Simulation summary

amorphous In-Zn oxide (In:Zn = 1:1), O atom (bonded to 2 In and 2 Zn; 2.87 Å from the defect) at interstitial H (charge +1; as a hydroxyl; nearest metals Zn at 2.2 Å, Zn at 2.4 Å, Zn at 2.5 Å, In at 2.6 Å and In at 2.7 Å) by r²SCAN (remark: not checked against measurements; a learned potential made the glass; includes a lasting rearrangement of the glass; without the cell's charged background, about 0.2 eV higher per unit of positive charge; with the core hole its sign may differ) -> O 1s binding energy shift without final-state effects, relative to the O average in the defect-free film 0.04 eV, O 1s binding energy shift without final-state effects, relative to the same atom in the absence of the defect 0.01 eV
InGaZnO4 (amorphous), O atom (bonded to 1 In, 2 Ga and 1 Zn; 2.90 Å from the defect) at an O vacancy (charge +2; the missing O was bonded to 2 In and 1 Ga; nearest metals Ga at 2.1 Å, In at 2.5 Å, In at 2.5 Å, Ga at 2.6 Å and Ga at 3.3 Å) by r²SCAN (remark: not checked against measurements; a learned potential made the glass; without the cell's charged background, about 0.2 eV higher per unit of positive charge; with the core hole its sign may differ) -> O 1s binding energy shift without final-state effects, relative to the O average in the defect-free film 0.20 eV, O 1s binding energy shift without final-state effects, relative to the same atom in the absence of the defect 0.24 eV
amorphous 1:3:2 indium-gallium-zinc oxide, O atom (bonded to 2 In, 1 Ga and 1 Zn; 3.23 Å from the defect) at an O vacancy holding two H (charge +2; as one H on metal and a hydroxyl; the missing O was bonded to 2 In, 1 Ga and 1 Zn; nearest metals Ga at 1.7 Å, In at 2.2 Å, Zn at 2.6 Å, In at 2.7 Å and Ga at 3.7 Å) by r²SCAN (remark: not checked against measurements; a learned potential made the glass; without the cell's charged background, about 0.2 eV higher per unit of positive charge; with the core hole its sign may differ) -> O 1s binding energy shift without final-state effects, relative to the O average in the defect-free film 0.38 eV, O 1s binding energy shift without final-state effects, relative to the same atom in the absence of the defect 0.12 eV
amorphous 2:1:1 indium-gallium-zinc oxide, O atom (bonded to 3 In and 1 Zn; 3.83 Å from the defect) at interstitial H (charge +1; as a hydroxyl; nearest metals Ga at 2.5 Å, Zn at 2.6 Å, In at 2.7 Å, Zn at 2.8 Å and In at 3.0 Å) by r²SCAN (remark: not checked against measurements; a learned potential made the glass; includes a lasting rearrangement of the glass; without the cell's charged background, about 0.2 eV higher per unit of positive charge; with the core hole its sign may differ) -> O 1s binding energy shift without final-state effects, relative to the O average in the defect-free film 0.43 eV, O 1s binding energy shift without final-state effects, relative to the same atom in the absence of the defect 0.15 eV
amorphous In-Ga-Zn oxide (In:Ga:Zn = 2:2:1), O atom (neighbours Ga at 1.81 Å (which has 4 O), Ga at 1.84 Å (4 O), In at 2.20 Å (6 O); 2.38 Å from the defect) at interstitial H (charge -1; as H on metal; nearest metals In at 1.7 Å, Ga at 2.5 Å, Ga at 2.6 Å, Ga at 3.3 Å and Ga at 3.3 Å) by r²SCAN (remark: not checked against measurements; a learned potential made the glass; the structure isn't a minimum in HSE06; usually not the lowest form at this charge; without the cell's charged background, about 0.2 eV higher per unit of positive charge; with the core hole its sign may differ) -> O 1s binding energy shift without final-state effects, relative to the O average in the defect-free film -0.23 eV, O 1s binding energy shift without final-state effects, relative to the same atom in the absence of the defect -0.91 eV
amorphous In-Ga-Zn oxide (In:Ga:Zn = 1:3:6), O atom (bonded to 2 Ga and 1 Zn; 3.41 Å from the defect) at an O vacancy holding one H (charge -1; as H on metal; the missing O was bonded to 1 In, 1 Ga and 1 Zn; nearest metals Ga at 2.1 Å, Zn at 2.3 Å, Zn at 3.1 Å, In at 3.4 Å and Zn at 3.5 Å) by r²SCAN (remark: not checked against measurements; a learned potential made the glass; it may ionize in a larger cell; metals trap two of the electrons, and in HSE06 such forms are almost never as stable as charge +1; without the cell's charged background, about 0.2 eV higher per unit of positive charge; with the core hole its sign may differ) -> O 1s binding energy shift without final-state effects, relative to the O average in the defect-free film -0.23 eV, O 1s binding energy shift without final-state effects, relative to the same atom in the absence of the defect 0.00 eV
amorphous In-Zn oxide (In:Zn = 1:3), O atom (bonded to 1 In and 3 Zn; 3.02 Å from the defect) at an O vacancy holding two H (charge 0; as two H on metals; the missing O was bonded to 1 In and 3 Zn; nearest metals Zn at 2.1 Å, Zn at 2.1 Å, Zn at 2.3 Å, In at 2.3 Å and Zn at 3.2 Å) by r²SCAN (remark: not checked against measurements; a learned potential made the glass; with the core hole its sign may differ) -> O 1s binding energy shift without final-state effects, relative to the O average in the defect-free film 0.39 eV, O 1s binding energy shift without final-state effects, relative to the same atom in the absence of the defect 0.18 eV
amorphous 4:2:3 indium-gallium-zinc oxide, O atom (bonded to 2 In and 1 Ga; 3.62 Å from the defect) at interstitial H (charge +1; as a hydroxyl; nearest metals Zn at 2.2 Å, Zn at 2.6 Å, In at 2.6 Å, In at 2.7 Å and In at 2.8 Å) by r²SCAN (remark: not checked against measurements; a learned potential made the glass; without the cell's charged background, about 0.2 eV higher per unit of positive charge; with the core hole its sign may differ) -> O 1s binding energy shift without final-state effects, relative to the O average in the defect-free film -0.05 eV, O 1s binding energy shift without final-state effects, relative to the same atom in the absence of the defect -0.27 eV
amorphous oxide of In and Zn in the atomic ratio 1:2, O atom (bonded to 2 In and 2 Zn; 2.41 Å from the defect) at interstitial H (charge -1; as H on metal; nearest metals Zn at 1.7 Å, Zn at 1.7 Å, Zn at 1.8 Å, Zn at 2.8 Å and In at 3.2 Å) by r²SCAN (remark: not checked against measurements; a learned potential made the glass; it may ionize in a larger cell; usually not the lowest form at this charge; without the cell's charged background, about 0.2 eV higher per unit of positive charge; with the core hole its sign may differ) -> O 1s binding energy shift without final-state effects, relative to the O average in the defect-free film -0.37 eV, O 1s binding energy shift without final-state effects, relative to the same atom in the absence of the defect -0.35 eV
amorphous 2:1:2 indium-gallium-zinc oxide, O atom (bonded to 3 In; 3.89 Å from the defect) at an O vacancy holding one H (charge -1; as H on metal; the missing O was bonded to 1 In, 1 Ga and 2 Zn; nearest metals Ga at 1.5 Å, In at 1.9 Å, Zn at 2.2 Å, In at 3.0 Å and In at 3.6 Å) by r²SCAN (remark: not checked against measurements; a learned potential made the glass; metals trap two of the electrons, and in HSE06 such forms are almost never as stable as charge +1; without the cell's charged background, about 0.2 eV higher per unit of positive charge; with the core hole its sign may differ) -> O 1s binding energy shift without final-state effects, relative to the O average in the defect-free film -0.48 eV, O 1s binding energy shift without final-state effects, relative to the same atom in the absence of the defect -0.17 eV
Ga2O3 (amorphous), O atom (bonded to 3 Ga; 2.88 Å from the defect) at interstitial H (charge -1; as a hydroxyl; nearest metals Ga at 2.6 Å, Ga at 2.6 Å, Ga at 2.8 Å, Ga at 2.9 Å and Ga at 3.1 Å) by r²SCAN (remark: not checked against measurements; a learned potential made the glass; metals trap two of the electrons, and in HSE06 such forms are almost never as stable as charge +1; includes a lasting rearrangement of the glass; without the cell's charged background, about 0.2 eV higher per unit of positive charge; with the core hole its sign may differ) -> O 1s binding energy shift without final-state effects, relative to the O average in the defect-free film 0.21 eV, O 1s binding energy shift without final-state effects, relative to the same atom in the absence of the defect -0.19 eV
amorphous 1:2:1 indium-gallium-zinc oxide, O atom (bonded to 1 In and 2 Ga; 3.94 Å from the defect) at an O vacancy holding two H (charge 0; as two H on metals; the missing O was bonded to 1 In, 2 Ga and 1 Zn; nearest metals Zn at 1.9 Å, Ga at 2.0 Å, In at 2.2 Å, Ga at 3.0 Å and Ga at 3.2 Å) by r²SCAN (remark: not checked against measurements; a learned potential made the glass; includes a lasting rearrangement of the glass; with the core hole its sign may differ) -> O 1s binding energy shift without final-state effects, relative to the O average in the defect-free film -0.01 eV, O 1s binding energy shift without final-state effects, relative to the same atom in the absence of the defect 0.01 eV